Computed values

HISS+SOC run on Al₅As₃Sb₂ (R3m, no. 160), (112̄0) facet, 6.2 Å slab finished: calculated band gap = 0.9 eV
r2SCAN+D3(BJ)-ATM run on Ga₃N₂P (P3m1, no. 156), (112̄0) facet, 8.5 Å slab finished: calculated band gap = 0.8 eV
DFT-PBEsol run on Ca₃Sn₂PbHg₃O₆Cl₆ (Cm, no. 8) finished: calculated band gap = 2.2 eV
DFT-HSE06 run on TiNb₇ (I4/mmm, no. 139), (100) facet, 4.6 Å slab finished: calculated band gap = 0.0 eV; vs observed: bulk Nb0.875Ti0.125 (alloy, Im-3m): band gap = 0 eV (a metal, no gap)
TASK run on Ba₂SeTe (P4/mmm, no. 123), (110) facet, 13.5 Å slab finished: calculated band gap = 3.2 eV
vdW-DF3-opt2 run on NaTl₂AlF₆ (Fm3̄m, no. 225), (110) facet, 5.9 Å slab finished: calculated band gap = 4.2 eV
DFT-HSE06 run on Al8As3PSb4 (R-3m) finished: calculated band gap = 0.0 eV
B1WC run on InGa₃Al₄Sb₈ (C2, no. 5) finished: calculated band gap = 1.0 eV